Calculated properties

zinc-blende CoO (space group F-43m) by r2SCAN+U+rVV10 => heat of formation -1.19 eV atom⁻¹; vs observed: CoO (cubic, Fm-3m): formation enthalpy -239.3 kJ/mol (298 K)
Cu3Y8LiP4O8 (space group P-3m1) by the study of doping limits (r2SCAN, against HSE06's band edges) => n-type doping limit below the CBM 1.45 eV, p-type pinning energy relative to the VBM -1.03 eV